Calculated properties

Within HSE06, Br on C's site in 3C-SiC (space group F-43m) (charge +1) (remark: from a small supercell, whose images affect the defect strongly) is found to have an on-site force constant of Br (in any direction) of 13.7 eV/Å². Within r2SCAN, Si diffusion along the coincidence-site-lattice interface between Mo(110) and Ti-terminated TiN(111) (14:13 coincidence cell, rotation angle 0.8°, TiN strained by 0.2% and -2.7%) (remark: this method missed its lab check; an idealized interface) is found to have a segregation energy from its most stable site in bulk Mo (negative if bound) of -0.45 eV. Within binary-encounter-Bethe (BEB) theory on G0W0 levels//ωB97X-D3(BJ), gaseous OsO3F2 (name: difluorotrioxoosmium) (remark: not checked against measurements) is found to have an electron-impact ionization rate coefficient (Maxwellian electrons, kT = 2 eV) of 4.2e-17 m³/s, an electron-impact ionization rate coefficient (Maxwellian electrons, kT = 3 eV) of 6.4e-16 m³/s, an electron-impact ionization rate coefficient (Maxwellian electrons, kT = 5 eV) of 6.7e-15 m³/s and an electron-impact ionization rate coefficient (Maxwellian electrons, kT = 10 eV) of 4.9e-14 m³/s. Within PBEsol on r2SCAN geometries, a silver-on-rhodium substitution in RhSi (rhodium silicide) (space group Pnma) (rich limits from the elemental reference phases or the onset of spontaneous vacancy formation, neglecting secondary compound phases) (remark: not checked against measurements) is found to have a solution energy (Rh-rich, Ag from bulk Ag) of 2.21 eV and a solution energy (Si-rich, Ag from bulk Ag) of 0.44 eV. The recoil ejection of S from the surface of GaAs(100)-(2×2), ending in As-S pairs (out-of-plane outward kick to S, surface bonds 2 S-Ga and 1 S-As, 0.35 Å below the highest atom, 1.28 nm² cell, T 0 K) was studied in r2SCAN, where its mean length of its S-Ga bonds to the surface (before the kick) equals 2.44 Å, its length of its S-As bond to the surface (before the kick) equals 2.36 Å, its Bader charge of the kicked S (before the kick) equals -0.76 e, its mean Bader charge of the As bonded to it (before the kick) equals -0.10 e and its mean Bader charge of the Ga bonded to it (before the kick) equals 0.77 e. Within RPBE on r2SCAN+rVV10 geometries, a wurtzite-phase AlN(0001) layer between two platinum (111) contacts held at the same potential (8 cation planes thick, fcc Pt strained to fit the film, single domain, with 1/3 F added for each outermost cation at its top interface, polarized away from the top interface) (remark: not checked against measurements; an interface reacted; an electrode reconstructed in the reference capacitor; includes any change in the interface's reconstruction) is found to have an energy change from the stoichiometric interface (relative to F2 at 0 K, uncorrected) of -1.27 eV per F added. A sodium-on-niobium substitution in NbSi2 (niobium disilicide) (space group P6222) (rich limits from the elemental reference phases or the onset of spontaneous vacancy formation, neglecting secondary compound phases) was studied in optB86b-vdW on r2SCAN geometries (remark: not checked against measurements), where its solution energy (Nb-rich, Na from bulk Na) equals 3.91 eV and its solution energy (Si-rich, Na from bulk Na) equals 2.32 eV. A Zn atom (bonded to 4 O; 2.87 Å from the defect) at interstitial H (charge -1; as H on metal; nearest metals Ga at 1.7 Å, In at 2.2 Å, Ga at 2.8 Å, Zn at 2.9 Å and In at 3.0 Å) in amorphous In-Ga-Zn oxide (In:Ga:Zn = 2:3:1) was studied in r2SCAN (remark: such values missed their lab check; a learned potential made the glass; usually not the lowest form at this charge; includes a lasting rearrangement of the glass), where its quadrupole coupling C_Q of ⁶⁷Zn equals 17.6 MHz and its field-gradient asymmetry η equals 0.34.